Computed values

isolated Mg⁰–Sn⁰ atom pair, lowest-energy state found, with respect to the isolated atoms / scalar-relativistic ωB97M-V (remark: not checked against measurements) / E_int at R = 0.5 Å: 1145.0 eV / E_int at R = 0.6 Å: 660.1 eV / E_int at R = 0.7 Å: 409.8 eV / E_int at R = 0.8 Å: 264.1 eV / E_int at R = 0.9 Å: 166.1 eV / E_int at R = 1 Å: 105.2 eV
an isolated pair of neutral P and Pt atoms, lowest electronic state found, relative to the separate atoms / scalar-relativistic Hartree-Fock (remark: not checked against measurements) / E_int at R = 0.6 Å: 917.9 eV / E_int at R = 0.7 Å: 544.9 eV / E_int at R = 0.8 Å: 335.1 eV / E_int at R = 0.9 Å: 206.7 eV